When Ca₂AgMg in P2₁/m is calculated with r2SCAN, the mean distance from Ca to its 7 nearest neighbours is 3.384 Å.